Simulation summary

H<sub>2</sub>O<sub>2</sub>* → OOH* + H* on Rh(111) precovered with 3.0 CH<sub>2</sub>CHCH<sub>2</sub>/nm², surface cell area 1.01 nm² by RPBE//rev-vdW-DF2 (remark: any barrier to entering the layer is left out; a reactant or product has no intact minimum) -> apparent activation barrier, referenced to the gas-phase reactant 0.83 eV
CH<sub>3</sub>CH(CH<sub>3</sub>)OH* → CH<sub>3</sub>CH(CH<sub>3</sub>)O* + H* on Ru(0001) precovered with 1.3 dmbd nm⁻², 1.59 nm² cell, dmbd: 2,3-dimethylbutadiene by RPBE//rev-vdW-DF2 (remark: any barrier to entering the layer is left out) -> apparent activation barrier, referenced to the gas-phase reactant 0.82 eV
dissociation of adsorbed CH<sub>3</sub>CH(CH<sub>3</sub>)OH into adsorbed CH<sub>3</sub>CH(CH<sub>2</sub>)OH and H on Mo(110) with 1.7 preadsorbed ethylbenzene molecules per nm², 1.75 nm² cell, PhEt: ethylbenzene by RPBE//rev-vdW-DF2 (remark: the search may have missed a lower arrangement of the layer; any barrier to entering the layer is left out) -> apparent activation barrier, referenced to the gas-phase reactant 1.14 eV